{"formula": "shorted metal-ferroelectric-metal structure of Pca2_1 ZrO₂(001) with N-terminated HfN(111) as top and bottom electrodes", "case": "8 cation planes thick, rock-salt HfN strained to fit the film, abrupt single-domain model, polarization counted from cubic fluorite", "xc": "LDA on r2SCAN+rVV10 geometries", "remark": "the same calculation in r2SCAN+rVV10 missed its lab check; an electrode reconstructed; includes any change in the interface's bonding", "ferroelectric modulation of the electron barrier height (polarisation away from minus towards the electrode) [eV]": -0.18}
{"formula": "a shorted capacitor of polar (Pca21) Hf0.5Zr0.5O2 (001) between TaC(001) electrodes", "case": "8 cation planes thick, ordered alloy, rock-salt TaC strained to fit the film, abrupt single-domain model, polarization counted from cubic fluorite", "xc": "RPBE on r2SCAN+rVV10 geometries", "remark": "the same calculation in r2SCAN+rVV10 missed its lab check; the electrode is strained by up to 5.3%; includes any change in the interface's bonding", "ferroelectric modulation of the electron barrier height (polarisation away from minus towards the electrode) [eV]": 1.44}
{"formula": "shorted FeCAP made of (001)-oriented Pca21 Hf₀.₅Zr₀.₅O₂ and W(110) electrodes", "case": "8 cation planes thick, ordered alloy, bcc W strained to fit the film, abrupt single-domain model, polarization counted from cubic fluorite, with La in place of all the outermost cations and 1/2 O removed for each outermost cation at its top interface, at the bottom electrode", "xc": "PBEsol with a finer k-mesh on r2SCAN+rVV10 geometries", "remark": "the same calculation in r2SCAN+rVV10 missed its lab check; includes any change in the interface's bonding", "ferroelectric modulation of the electron barrier height (polarisation away from minus towards the electrode) [eV]": -0.42}
{"formula": "shorted metal-ferroelectric-metal structure of Pca2_1 Hf₀.₅Zr₀.₅O₂(001) with Ta-terminated TaN(111) as top and bottom electrodes", "case": "8 cation planes thick, ordered alloy, rock-salt TaN strained to fit the film, abrupt single-domain model, polarization counted from cubic fluorite, with 1/2 O added and 1/2 H added for each outermost cation at its top interface, at the bottom electrode", "xc": "LDA on r2SCAN+rVV10 geometries", "remark": "the same calculation in r2SCAN+rVV10 missed its lab check; an electrode reconstructed; a band edge may be pinned at the Fermi level; includes any change in the interface's bonding", "ferroelectric modulation of the electron barrier height (polarisation away from minus towards the electrode) [eV]": -0.73}
{"formula": "a shorted capacitor of wurtzite Al0.67Sc0.33N (0001) between Mo(110) electrodes", "case": "8 cation planes thick, ordered alloy with zigzag chains of the rarer cation, bcc Mo strained to fit the film, abrupt single-domain model, with 1 N removed and 1 O added for each outermost cation at its top interface, at the bottom electrode", "xc": "PBEsol with a finer k-mesh on r2SCAN+rVV10 geometries", "remark": "the same calculation in r2SCAN+rVV10 missed its lab check; includes any change in the interface's bonding", "ferroelectric modulation of the electron barrier height (polarisation away from minus towards the electrode) [eV]": -0.54}
{"formula": "short-circuited LaNiO₃(001)/wurtzite GaN(0001)/LaNiO₃(001) capacitor with LaO-terminated electrodes", "case": "8 cation planes thick, cubic perovskite LaNiO3 strained to fit the film, single domain", "xc": "RPBE on r2SCAN+rVV10 geometries", "remark": "the same calculation in r2SCAN+rVV10 missed its lab check; an electrode reconstructed; an interface reacted; includes any change in the interface's bonding", "ferroelectric modulation of the electron barrier height (polarisation away from minus towards the electrode) [eV]": 0.89}
{"formula": "shorted metal-ferroelectric-metal structure of Pca2_1 Hf₀.₅Zr₀.₅O₂(001) with Ti-terminated TiN(111) as top and bottom electrodes", "case": "8 cation planes thick, ordered alloy, rock-salt TiN strained to fit the film, single domain, polarization counted from cubic fluorite, with Ge in place of all the outermost cations at its top interface, at the top electrode", "xc": "spin-polarized r2SCAN+rVV10 on geometries relaxed without spin", "remark": "the same calculation in r2SCAN+rVV10 missed its lab check; an interface reacted; includes any change in the interface's bonding", "ferroelectric modulation of the electron barrier height (polarisation away from minus towards the electrode) [eV]": 0.64}
{"formula": "a shorted capacitor of wurtzite Al0.86B0.14N (0001) between MoSi2(110) electrodes", "case": "8 cation planes thick, ordered alloy with zigzag chains of the rarer cation, tetragonal MoSi2 strained to fit the film, abrupt single-domain model", "xc": "PBEsol with a finer k-mesh on r2SCAN+rVV10 geometries", "remark": "the same calculation in r2SCAN+rVV10 missed its lab check; an electrode reconstructed; includes any change in the interface's bonding", "ferroelectric modulation of the electron barrier height (polarisation away from minus towards the electrode) [eV]": 0.34}
{"formula": "a shorted capacitor of polar (Pca21) HfO2 (001) between Ir(111) electrodes", "case": "8 cation planes thick, fcc Ir strained to fit the film, abrupt single-domain model, polarization counted from cubic fluorite", "xc": "RPBE on r2SCAN+rVV10 geometries", "remark": "the same calculation in r2SCAN+rVV10 missed its lab check; the electrode is strained by up to 6.4%; includes any change in the interface's bonding", "ferroelectric modulation of the electron barrier height (polarisation away from minus towards the electrode) [eV]": -0.31}
{"formula": "a shorted capacitor of wurtzite Zn0.67Mg0.33O (0001) between C-ended TaC(111) electrodes", "case": "8 cation planes thick, ordered alloy with zigzag chains of the rarer cation, rock-salt TaC strained to fit the film, abrupt single-domain model", "xc": "PBEsol with a finer k-mesh on r2SCAN+rVV10 geometries", "remark": "the same calculation in r2SCAN+rVV10 missed its lab check; a band edge is near the Fermi level in r2SCAN+rVV10, so carriers may spill into the film; includes any change in the interface's bonding", "ferroelectric modulation of the electron barrier height (polarisation away from minus towards the electrode) [eV]": -1.60}
{"formula": "slab of hexagonal wurtzite ZnO(0001) in contact on both sides with the W-terminated surface of short-circuited WN(0001) electrodes", "case": "8 cation planes thick, NiAs-type WN strained to fit the film, single domain", "xc": "PBEsol on r2SCAN+rVV10 geometries", "remark": "the same calculation in r2SCAN+rVV10 missed its lab check; an interface reacted; carriers spilled into the film in r2SCAN+rVV10, so barriers and fields reflect a pinned band edge, not the interface; includes any change in the interface's bonding", "ferroelectric modulation of the electron barrier height (polarisation away from minus towards the electrode) [eV]": 1.34}